r²SCAN+rVV10 run on rock-salt strontium selenide finished: crystallographic density D_x = 4.55 g/cm3, decomposition energy (negative if stable) = -511 meV/atom, cohesion energy = 4.71 eV atom⁻¹; vs measured: density = 4.54 g/cm³, cohesive energy = 191 kcal/mol (298 K)
r2SCAN meta-GGA run on Ca4SiS2 (Cmmm, orthorhombic) finished: crystallographic density D_x = 2.12 g/cm3, cohesion energy = 4.04 eV atom⁻¹, DOS at E_F = 0.371 per eV per atom
r2SCAN meta-GGA run on Mo2TaRuSc17O36 (P1, triclinic) finished: crystallographic density D_x = 4.71 g/cm3, decomposition energy (negative if stable) = 19 meV/atom, cohesion energy = 6.87 eV atom⁻¹
r2SCAN meta-GGA run on Sc2Hf5Ti2N10 (Cmcm) finished: crystallographic density D_x = 9.50 g/cm3, decomposition energy (negative if stable) = 19 meV/atom, cohesion energy = 7.11 eV atom⁻¹, DOS at E_F = 0.20 per eV per atom
r2SCAN meta-GGA run on Ta12Ag13N11 (P-6m2, hexagonal) finished: crystallographic density D_x = 12.85 g/cm3, decomposition energy (negative if stable) = 50 meV/atom, cohesion energy = 5.94 eV atom⁻¹, DOS at E_F = 0.13 per eV per atom
r2SCAN meta-GGA run on AlMg6Li9O12 (P2/m, monoclinic) finished: crystallographic density D_x = 3.01 g/cm3, decomposition energy (negative if stable) = 64 meV/atom, cohesion energy = 4.71 eV atom⁻¹
r2SCAN meta-GGA run on SnCs2F4 (I4/mmm, tetragonal) finished: crystallographic density D_x = 4.59 g/cm3, decomposition energy (negative if stable) = 101 meV/atom, cohesion energy = 3.82 eV atom⁻¹
r2SCAN meta-GGA run on Ta2Ti2Al3La4Ba2CsO22 (P4/mmm, tetragonal) finished: crystallographic density D_x = 6.56 g/cm3, cohesion energy = 6.74 eV atom⁻¹